Calculated properties

MgZn3Ge4Te12 (Pm, No. 6) was studied in GGA-PBEsol, where its mean distance from Mg to its 5 nearest neighbours equals 2.845 Å and its mean distance from Zn to its 5 nearest neighbours equals 2.824 Å.